Calculated properties

Calculations on the (100) surface of Rb2PtTe2 (space group Immm, no. 71) (thickness t = 4.0 Å) with HISS+SOC yield a VBM depth below vacuum of 4.21 eV. With AM05, we obtain for a neutral indium self-interstitial in RuIn2 (space group P4/mmm, no. 123) (supercell of 24 atoms) a density of electronic states g(E) within roughly 0.4 eV on either side of the Fermi level of 0.547 states/eV per atom. Calculations on the (11-20) surface of NiB4 (space group R-3m, no. 166) (thickness t = 10.1 Å) with DFT (r2SCAN) yield an electron work function of 5.21 eV. With DFT-PBEsol, we obtain for the (100) surface of Pt2NiCu3 (space group C2/m) (15.6 Å film) an electron work function of 4.99 eV. With hybrid DFT (HSE06), we obtain for ZnInNO (space group Pca21, no. 29) a theoretical energy gap of 1.35 eV. Calculations on Ca2CdAsBi (space group Cmc21, no. 36) with hybrid DFT (HSE06) yield an atomic volume of 28.9 Å3/atom. With hybrid DFT (HSE06), we obtain for Cu3VSSe3 (space group R3m) a theoretical energy gap of 1.77 eV. Calculations on a neutral vacant strontium site in SrPt3Si2 (space group P63/mmc, no. 194) (supercell of 36 atoms) with r2SCAN+rVV10 (remark: doubtful) yield a density of electronic states g(E) within roughly 0.4 eV on either side of the Fermi level of 0.413 states/eV per atom. With DFT (r2SCAN), we obtain for the (101) surface of SrSc2In3 (space group P4/mmm, no. 123) (thickness t = 10.4 Å) an electron work function of 3.38 eV. Calculations on RhPd3Te6 (space group R3, no. 146) with DFT-PBEsol (remark: doubtful) yield a density of electronic states g(E) within roughly 0.4 eV on either side of the Fermi level of 0.482 states/eV per atom. With DFT-PBEsol, we obtain for the (001) surface of Ti5Nb2 (space group C2/c, no. 15) (thickness t = 8.0 Å) a surface formation energy of 2.25 J/m². Calculations on a film with its surfaces parallel to the (100) planes of Tc2P3 (around 10 angstroms thick, outermost phosphorus swapped out for antimony) with hybrid DFT (HSE06) yield a theoretical energy gap of 0.00 eV. Calculations on the (010) surface of K2PbSSe (space group P21/m, no. 11) (thickness t = 10.8 Å) with DFT (LDA) (remark: doubtful: it includes the strain energy of another functional's geometry) yield a surface formation energy of 0.28 J/m². With DFT-PBEsol, we obtain for Y7Pt2Se2 (space group Imm2, no. 44) a heat of formation of -1.17 eV atom⁻¹. Calculations on substitutional gold on the nickel site (next to 3 Sb) in La2Ni2SbP (space group P-6m2, no. 187) (sublattice concentration 1/8) with hybrid DFT (HSE06) (remark: doubtful: it includes the strain energy of another functional's geometry) yield an energy of substitution of 0.32 eV. Calculations on the (010) surface of Ir2NiCu2Al5 (space group Amm2, no. 38) (thickness t = 4.2 Å) with hybrid DFT (HSE06) yield a theoretical energy gap of 0.00 eV. Calculations on a neutral vacant nitrogen site (site 1 of 2) in YHf2N3 (space group Immm, no. 71) (supercell of 30 atoms) with DFT-PBEsol yield a density of electronic states g(E) within roughly 0.4 eV on either side of the Fermi level of 0.262 states/eV per atom. Calculations on the (100) surface of Ta3Mo8 (space group C2/m, no. 12) (thickness t = 11.3 Å) with SG4 yield a density of electronic states g(E) within roughly 0.2 eV on either side of the Fermi level of 0.802 states/eV per atom. With PBEsol+DMFT, we obtain for the (110) surface of Ca4FeO5 (space group I4/m, no. 87) (thickness t = 10.4 Å) a highest long-lived on-site d-electron moment in the paramagnetic (PM) phase of 3.858 μ_B and a largest unscreened (instantaneous) d-shell local moment of 3.878 μ_B. With DFT (r2SCAN), we obtain for the (11-20) surface of SrAuAs (space group P-6m2, no. 187) (thickness t = 11.0 Å) a density of electronic states g(E) within roughly 0.2 eV on either side of the Fermi level of 0.164 states/eV per atom. With SG4, we obtain for TiNb5 (space group Cmmm) a density of electronic states g(E) within roughly 0.2 eV on either side of the Fermi level of 1.573 states/eV per atom. Calculations on a neutral vacant selenium site (site 7 of 7) in a sheet of Hf2Ti2Se7Te (supercell of 36 atoms) with vdW-DF3-opt2 (remark: doubtful) yield an electron work function of 5.21 eV. Calculations on the (11-20) surface of GaAl3P3As (space group P3m1, no. 156) (thickness t = 3.9 Å) with DFT (r2SCAN) yield a surface formation energy of 0.72 J/m². With DFT (r2SCAN), we obtain for the (11-20) surface of Ti4N3 (space group R-3m) (7.4 Å film) a surface formation energy of 2.85 J/m².